Compound, Symmetry, Method, Result
BeMg3Se2Te2, "Pmm2, No. 25", TM, computed minimum vertical band gap 2.294 eV
ordered In0.5Al0.25Ga0.25S, "P1, No. 1", DFT-PBEsol, lowest q = 0 optical phonon frequency ν_opt (minus sign if imaginary) 14.70 cm-1; mean clamped-ion dielectric constant 9.524; long-wavelength index of refraction (isotropic average) 3.086
GaSbO4, "F-43m, No. 216", DFT (r2SCAN), CBM effective mass 0.33 mₑ
ScAlO3, "P21/m, No. 11", hybrid DFT (HSE06), computed minimum vertical band gap 6.904 eV